r²SCAN gives rhombohedral Ba1 F6 Pb1 (space group No. 148) an electronic permittivity by r2SCAN of 2.58.
r²SCAN predicts that the (105) facet of tetragonal Ge4 Hf3 Ni4 Ti1 (space group No. 121) (spin polarisation off) has a surface energy of 2.44 J/m2.
r²SCAN predicts that the (201) facet of monoclinic Hf1 N4 Ti1 Zn2 (space group No. 7) has a surface energy of 1.83 J/m2.
HSE06 gives orthorhombic In3 Te3 Tl1 (space group No. 58) a calculated band gap of 0.81 eV.